{"formula": "SrCuSi3", "sg": "I4mm", "case": "neutral Si vacancy (4-fold site), 25-atom cell, from the pure elements", "xc": "MACE-MPA-0 (machine-learned potential)", "formation energy [eV]": 0.20}
{"formula": "Co8Sn", "sg": "I4/mmm", "case": "(101) surface, 9.7 Å film", "xc": "DFT-PBEsol", "work function [eV]": 4.42}